Calculated properties

MACE-MPA-0 (machine-learned potential) gives ordered Ge$_{0.5}$Sn$_{2.5}$N$_{4}$ [Pm] a V/N of 16.3 Å3/atom.

SevenNet-l3i5 (machine-learned potential) gives ordered Al$_{0.75}$Ga$_{0.25}$Te$_{0.25}$Se$_{0.25}$S$_{0.5}$ [P1] a polycrystalline shear modulus in the Voigt-Reuss-Hill approximation of 14.71 GPa, an isotropic Young's modulus in the Voigt–Reuss–Hill (VRH) scheme of 38.32 GPa, an ω$_{max}$(Γ) of the simulation cell of 414.5 cm-1, a formation energy referenced to the Pm phases of Al$_{4}$TeSeS$_{2}$ and Ga$_{4}$TeSeS$_{2}$ of -8.864 meV per atom, a ν$_{VRH}$ of 0.303 and a polycrystalline longitudinal sound velocity of 3.990 km/s.

MACE-MPA-0 (machine-learned potential) predicts that a neutral missing silicon atom in SiGe$_{2}$N$_{4}$ [P2$_{1}$/m] (28-atom supercell, referenced to the pure elements) has an E$_{f}$ of 11.16 eV.

PBE+D3(BJ) gives a (010) film of gallium (thickness ≈ 12 Å) an electron work function of 4.35 eV.

r2SCAN gives F substituting for O (site 5 of 5) in Al2GeSiO7 [Cm] (7.14% F) a length of lattice vector a of 6.302 Å, a lattice constant b of 7.782 Å, a unit-cell edge length c of 5.143 Å, an average nearest-neighbor distance at the doped site of 1.704 Å and a per-atom volume change ΔV/V$_{0}$ of 3.145 %.

PBEsol predicts that ordered Si$_{0.5}$Ge$_{0.5}$ [P3m1] has a length of lattice vector a of 3.915 Å and a unit-cell edge length c of 6.455 Å.

PET-OMat-S (machine-learned potential) predicts that ordered Hf$_{0.5}$Ti$_{0.5}$O$_{2}$ [P2$_{1}$/m] has a V/N of 18.9 Å3/atom.

PBE predicts that a Ti$_{2}$NbCN$_{2}$(001) slab [Immm] (film thickness 4.6 Å) has an average DOS within approximately ±0.2 eV of the Fermi level of 0.446 states/eV per atom.